DFT results

Compound	Space group	Method	Magnetization M [μB/atom]
intermetallic Ta3Co4Zn	R-3m	r2SCAN	0.62